According to SevenNet-0 (machine-learned potential), Ti3Mo2 (R-3m) has a bulk elastic modulus of 173 GPa.
At the GGA-PBEsol level, VMoWS$_{4}$ (#8) (remark: not the ground state) shows a bulk elastic modulus of 99 GPa.